Calculated properties

Formula  Symmetry  System  Theory  Remark  Static dielectric constant  expt.
orthorhombic ClO2Rb  Cmcm  under +1.8% shear between [001] and [100]  DFT (r2SCAN)  -  5.6  -
trirutile O6Ta2Zn  -  +3% strain along [001], no Poisson relaxation  DFT (r2SCAN)  -  52.2  unstrained O6Ta2Zn (Pbcn): static permittivity = 37.6 (ceramic, microwave frequency)
monoclinic AgHgO4P  Pc  -  DFT (r2SCAN)  -  10.5  -
Cs2SiGeH6  Pm  -  DFT (r2SCAN)  -  6.1  -
trigonal O6P2Ra  P-31m  -  DFT-PBEsol  -  10.4  -
monoclinic Cu3SSe2TaTe  Cm  -  DFT-PBEsol  -  8.2  -
rhombohedral AsBeCs2PRb2  R3m  +2.25% equibiaxial strain in (0001), other strain components zero  DFT (r2SCAN)  doubtful  9.0  -
tetragonal H4Li2Pd  I4/mmm  -  DFT-PBEsol  -  9.4  -